r2SCAN predicts that CaH4C4O6 in C2221 (at 300 K) has a lattice thermal conductivity of 2.1 W/(m K), an isotopically pure lattice thermal conductivity of 2.1 W/(m K), a lattice thermal conductivity in 100 nm grains of 1.8 W/(m K), a lattice thermal diffusivity of 0.99 mm²/s and a heat capacity weighted anharmonic linewidth percent of frequency of 2.7.
r2SCAN with HSE06 band edges predicts that Si on Hf's site in monoclinic HfO2 in P21/c (in the growth that favours it most) (remark: further charges may be stable) has a formation energy with Fermi level at valence band top (charge -2) of 12.34 eV.
r2SCAN gives HfZr$_2$Pt in P4/mmm an electrons outside the atoms per formula unit of 0.12.
r2SCAN gives Y4SnBi2 in I-42d a spin wave stiffness of 1930 meV Å² and an exchange stiffness of 7.6 pJ/m.